Relaxed structures from a DFT study of PH3 adsorbed on bare TiC(100)

They can include metastable forms and reference structures, such as a clean host or a free molecule. Learned potentials proposed many of the starting structures, and made any amorphous part.

A slab (C52H3PTi52), relaxed in RPBE with the first 52 atoms held:
108
Lattice="11.1137 0 0 0 11.1137 0 0 0 24.2136" pbc="T T F"
C 0 0 5.045
Ti 2.137 0.428 5.045
C 4.275 0.855 5.045
Ti 6.412 1.282 5.045
C 8.548 1.71 5.045
Ti 10.686 2.137 5.045
C 1.71 2.565 5.045
Ti 3.847 2.992 5.045
C 5.984 3.419 5.045
Ti 8.122 3.847 5.045
C 10.258 4.275 5.045
Ti 1.282 4.702 5.045
C 3.419 5.129 5.045
Ti 5.557 5.557 5.045
C 7.694 5.984 5.045
Ti 9.832 6.412 5.045
C 0.855 6.839 5.045
Ti 2.992 7.267 5.045
C 5.129 7.694 5.045
Ti 7.267 8.122 5.045
C 9.404 8.548 5.045
Ti 0.428 8.976 5.045
C 2.565 9.404 5.045
Ti 4.702 9.832 5.045
C 6.839 10.258 5.045
Ti 8.976 10.686 5.045
Ti 0 0 7.224
C 2.137 0.428 7.224
Ti 4.275 0.855 7.224
C 6.412 1.282 7.224
Ti 8.548 1.71 7.224
C 10.686 2.137 7.224
Ti 1.71 2.565 7.224
C 3.847 2.992 7.224
Ti 5.984 3.419 7.224
C 8.122 3.847 7.224
Ti 10.258 4.275 7.224
C 1.282 4.702 7.224
Ti 3.419 5.129 7.224
C 5.557 5.557 7.224
Ti 7.694 5.984 7.224
C 9.832 6.412 7.224
Ti 0.855 6.839 7.224
C 2.992 7.267 7.224
Ti 5.129 7.694 7.224
C 7.267 8.122 7.224
Ti 9.404 8.548 7.224
C 0.428 8.976 7.224
Ti 2.565 9.404 7.224
C 4.702 9.832 7.224
Ti 6.839 10.258 7.224
C 8.976 10.686 7.224
C -0.001 0.004 9.425
Ti 2.141 0.428 9.394
C 4.274 0.856 9.411
Ti 6.412 1.283 9.362
C 8.549 1.711 9.415
Ti 10.696 2.134 9.392
C 1.707 2.562 9.428
Ti 3.853 3.001 9.372
C 5.982 3.423 9.398
Ti 8.117 3.849 9.375
C 10.259 4.271 9.414
Ti 1.284 4.71 9.372
C 3.42 5.134 9.399
Ti 5.559 5.56 9.369
C 7.691 5.986 9.396
Ti 9.827 6.418 9.365
C 0.853 6.84 9.398
Ti 2.995 7.262 9.365
C 5.129 7.694 9.396
Ti 7.264 8.118 9.369
C 9.4 8.544 9.397
Ti 0.424 8.965 9.368
C 2.563 9.405 9.409
Ti 4.707 9.827 9.371
C 6.838 10.258 9.398
Ti 8.966 10.68 9.37
Ti 4.321 0.864 11.477
Ti 8.493 1.705 11.487
Ti 1.76 2.645 11.526
Ti 5.983 3.433 11.488
Ti 10.24 4.335 11.477
Ti 3.432 5.149 11.488
Ti 7.685 5.988 11.489
Ti 0.852 6.843 11.486
Ti 5.134 7.694 11.488
Ti 9.388 8.536 11.488
Ti 2.574 9.355 11.475
Ti 6.832 10.248 11.487
Ti 11.055 11.04 11.49
C 6.406 1.284 11.615
C 3.859 3.015 11.611
C 8.107 3.86 11.606
C 1.289 4.732 11.612
C 5.557 5.565 11.61
C 9.823 6.412 11.611
C 2.992 7.272 11.607
C 7.261 8.117 11.609
C 0.411 8.962 11.614
C 4.711 9.823 11.606
C 8.954 10.668 11.605
C 2.149 0.418 11.673
C 10.642 2.139 11.713
H 2.388 0.217 12.755
P 0.145 1.967 13.416
H 0.011 0.543 13.745
H 10.181 2.382 14.275
